tetragonal C$_{24}$H$_{28}$LiN$_8$S$_4$Sm (I$\bar{4}$); r²SCAN+rVV10; Bader partial charge averaged over Li sites: 0.92 e; Bader partial charge averaged over Sm sites: 2.06 e; Bader partial charge averaged over C sites: 0.30 e; Bader partial charge averaged over N sites: -1.33 e; Bader partial charge averaged over H sites: 0.05 e; Bader partial charge averaged over S sites: -0.26 e